formula, space group, system, functional, remark, E_vac − E_VBM [eV]
CsNa2F3, Immm, "(010) surface plane, 11.4 Å slab", PBEsol, -, 6.0
Ga2AlPAs2, Imm2, "(010) surface plane, 5.9 Å slab", HLE16, -, 6.7
TiS3, Cmcm, "freestanding sheet, 2 ML", rVV10, -, 5.5
Mo3S2Se4, -, freestanding sheet, r2SCAN, doubtful, 5.5
SrV2O6, C2/m, "(110) surface plane, 6.7 Å slab", HSE06, "doubtful: the cells may differ in a second way, such as a distortion that only some of them made, so their differences needn't come from the stated change", 7.7
ordered Cd0.4Zn0.6S0.8Se0.2, Imm2, "(100) surface plane, 7.9 Å slab", HSE06, -, 6.5
La2CrO6, C2/c, "(001) surface plane, 16.0 Å slab", HISS+SOC, -, 6.4
Sr4CaO5, I4/m, "(001) surface, 5.1 Å film", N12-SX, -, 4.1
ordered Mg0.25Zn0.75S0.75Se0.25, P3m1, "(11-20) surface plane, 9.7 Å slab", LDA, -, 6.1
ordered Cd0.25Zn0.75S0.75Te0.25, Cm, "(010) surface plane, 7.9 Å slab", PBEsol, -, 5.7
PdSeO3, -, freestanding sheet, r2SCAN, -, 5.1
CsTl2NbTe4, I-42m, "(001) surface plane, 13.5 Å slab", r2SCAN+D3(BJ), -, 5.4
VPt3S4Se4, Pm, "freestanding sheet, 1 monolayer", rVV10, doubtful, 5.4
Sb4Te3, R-3m, "(11-20) surface plane, 8.6 Å slab", r2SCAN, -, 4.6
Sb2SeTe2, P-1, "freestanding sheet, 2 ML", PBEsol+D3(BJ), -, 5.0
CdHgZnTe3, P3m1, "(11-20) surface plane, 4.5 Å slab", r2SCAN, -, 5.5